- Co2Al2Sn (No. 164), cell parameters taken from Co2Al2Ge: LAK D(E) averaged from about 0.2 eV below to about 0.2 eV above EF 0.549 states/eV per atom
- TaMoSi (No. 189): LAK D(E) averaged from about 0.2 eV below to about 0.2 eV above EF 0.301 states/eV per atom
- FeCo3Al2 (P4/mmm), +1% uniaxial strain along [001]: DFT-PBEsol D(E) averaged from about 0.2 eV below to about 0.2 eV above EF 0.400 states/eV per atom, spin polarisation in the vicinity of the Fermi level 17.73 %, largest atomic spin magnetic moment 2.765 Bohr magnetons, magnetocrystalline anisotropy energy E_MCA (positive favors an easy axis) 0.035 meV/atom, uniaxial magnetocrystalline anisotropy constant Ku (positive for easy axis) 0.491 MJ/m³, orbital contribution to the magnetic moment of the most magnetic element 0.051 Bohr magnetons
- CrPdP (No. 189), parallel spin alignment: rVV10 D(E) averaged from about 0.2 eV below to about 0.2 eV above EF 0.310 states/eV per atom, spin polarisation in the vicinity of the Fermi level 60.78 %, largest atomic spin magnetic moment 2.946 Bohr magnetons
- La3Cu2Zn4 (No. 12): rev-vdW-DF2 D(E) averaged from about 0.2 eV below to about 0.2 eV above EF 0.891 states/eV per atom
- ZrHf2S (No. 63): DFT-HSE06 D(E) averaged from about 0.2 eV below to about 0.2 eV above EF 0.365 states/eV per atom, Hill-averaged shear modulus GH 64.59 GPa, Hill Young's modulus EH 166.2 GPa, Voigt-Reuss-Hill Poisson ratio ν_VRH 0.287, vL (polycrystal) 4.540 km s⁻¹, polycrystalline transverse sound velocity 2.482 km s⁻¹
- Mn2CoS2O4 (No. 8), [010] axis strained uniaxially by -0.8%: DFT (LDA) D(E) averaged from about 0.2 eV below to about 0.2 eV above EF 0.416 states/eV per atom, spin polarisation in the vicinity of the Fermi level 66.49 %, largest atomic spin magnetic moment 2.640 Bohr magnetons
- Ca2Ir4InGe3 (No. 115): DFT-r2SCAN D(E) averaged from about 0.2 eV below to about 0.2 eV above EF 0.412 states/eV per atom
- PdCo3 (No. 194), 120-degree spin ordering: DFT-PBEsol D(E) averaged from about 0.2 eV below to about 0.2 eV above EF 2.672 states/eV per atom, largest atomic spin magnetic moment 1.050 Bohr magnetons, E − E(parallel-spin start) 338.5 meV per Co atom
- Co5Pt4Ni (Pmmm): DFT-HSE06 D(E) averaged from about 0.2 eV below to about 0.2 eV above EF 0.476 states/eV per atom, spin polarisation in the vicinity of the Fermi level -49.44 %, largest atomic spin magnetic moment 2.344 Bohr magnetons
- Mn3Ga4 (No. 71): DFT-r2SCAN D(E) averaged from about 0.2 eV below to about 0.2 eV above EF 0.370 states/eV per atom, spin polarisation in the vicinity of the Fermi level -14.42 %, largest atomic spin magnetic moment 3.561 Bohr magnetons
- Fe7Co2 (P-3m1), +1.5% biaxial strain in the (0001) plane: DFT-r2SCAN D(E) averaged from about 0.2 eV below to about 0.2 eV above EF 0.369 states/eV per atom, spin polarisation in the vicinity of the Fermi level -32.90 %, largest atomic spin magnetic moment 2.843 Bohr magnetons
- L12 AgCu3 (Pm-3m): r2SCAN+SOC (remark: doubtful: the k-mesh, or the interpolation on it, may be too coarse) D(E) averaged from about 0.2 eV below to about 0.2 eV above EF 0.328 states/eV per atom, mean Fermi velocity ⟨vF⟩ 9.229 10⁵ m/s
- Ba2InP2 (No. 36), +1.5% biaxial strain parallel to (001), zero out-of-plane strain: MVS (remark: doubtful) D(E) averaged from about 0.2 eV below to about 0.2 eV above EF 0.285 states/eV per atom
- Sn2GePb (No. 187): DFT-r2SCAN D(E) averaged from about 0.2 eV below to about 0.2 eV above EF 0.137 states/eV per atom
- FeCo2PtNi4 (No. 47): PBEsol+SOC D(E) averaged from about 0.2 eV below to about 0.2 eV above EF 1.128 states/eV per atom, largest atomic spin magnetic moment 2.705 Bohr magnetons, largest magnitude of the atomic orbital moment μL 0.102 Bohr magnetons